Calculations on orthorhombic NbGaGe (space group Cmcm, #63) with DFT (r2SCAN) yield a theoretical VBM–CBM gap of 0.0 eV.